Simulation summary

We ran r2SCAN+rVV10//rev-vdW-DF2 on dissociation of H from adsorbed BH2OC(CF3)(CHC(CF3)(O)), leaving BHOC(CF3)(CHC(CF3)(O))* with H* also adsorbed, at Ir(211) (remark: the same calculation in rev-vdW-DF2 missed its lab check; a bond is so stretched that an adsorbate may be little more than its pieces; the barrier may be far too high, as the path may not begin at the reactant's lowest pose) and found that its reaction barrier measured from the adsorbed reactant is 0.33 eV.